First-principles data

Formula, Symmetry, Case, Functional, Volume [Å³/atom]
ordered Sn0.2Ge0.4Si0.4, R3m, -2.4% equibiaxial strain in (0001), GFN1-xTB (tight binding), 24